We ran optB88-vdW on Rb4AlGa3Si2Ge2 (No. 44) (+2.4% strain applied along the [001] axis) and found that its calculated electronic band gap is 0.0 eV.

When CsK2Tl3I6 (Cm) is calculated with HSE06, the calculated electronic band gap is 3.6 eV.